Computed values

Q: What does transition-state theory on optB88-vdW//r2SCAN+rVV10 (no better than guessing on published processes) give for the initial uptake of bis(cyclopentadienyl)ruthenium after the inhibitor acetic acid (100 Pa; a layer with a one-molecule gap in each cell wherever it stays) on bare TiN(100) versus amorphous Si3N4 with 4.3 NH2 and 4.3 NH per nm² (precursor at 10 Pa) (remark: r2SCAN+rVV10 missed its lab check on sticking probabilities; first steps on ideal surfaces, not a film's selectivity; one patch of a glass that a learned potential made; the slab has a lower form; this approach missed its lab check on selectivity; uptake on TiN(100) is rough)?
A: The base-10 logarithm of the TiN(100)-to-Si3N4 uptake rate ratio at 250 °C is 19.4 and the base-10 logarithm of the TiN(100)-to-Si3N4 uptake rate ratio at 350 °C is 16.6.